Computed values

clean (001)-oriented C54 TiSi2 surface, surface Ti atom (bonded to 7 Si, and to O and C of the adsorbate; level with the adsorbate-free surface's top heavy atom; one of 2 alike) beside intact adsorbed dicobalt hexacarbonyl tert-butylacetylene, coverage 0.64 per nm² by r2SCAN ΔSCF on r2SCAN+rVV10 geometries (remark: its lab check passed, but had no case like this; the thin slab distorts; the surface is metastable, as it has a lower form; partly dissociated, with a bond stretched by over 18%) → Ti 2p3/2 CLS relative to the substrate component 0.66 eV, initial-state part of BE(Ti 2p3/2) − BE(substrate Ti 2p3/2) 0.90 eV, Ti 2p3/2 core-level shift from the substrate line (final-state part only) -0.24 eV